Simulation summary

Within r2SCAN+U+rVV10, Co2Bi2O5 (space group I-4) is found to have a heat of formation of -1.17 eV per atom. Within r²SCAN, monoclinic HfO2 (space group P21/c) is found to have a heat of formation of -3.80 eV per atom. Experimentally, it has a formation enthalpy of -1144.7 kJ/mol (monoclinic, 298 K).